DFT results

| compound | system | method | θ_max(Cl–La–N) [degrees] |
|---|---|---|---|
| gaseous LaCl3(NH3)⁻ | doublet, anion of: amminetrichlorolanthanum | ωB97X-D3(BJ) | 172 |
| gaseous LaCl3(NCMe)⁺ | doublet, cation of: (acetonitrile)trichlorolanthanum | ωB97X-D3(BJ) | 120 |